At the ωB97M-V//r2SCAN+rVV10 level, the reaction Al* + 3 F* + 3 Zn(C2H5)2(g) → Al(C2H5)3(g) + 3 ZnF(C2H5)(g) at the added Al atom (originally bonded to 5 F) on α-AlF3(01-12) with one added AlF3 unit (1.92 nm² cell) (remark: r2SCAN+rVV10 missed its lab check on which materials etch) shows an overall reaction energy per atom removed of 5.61 eV.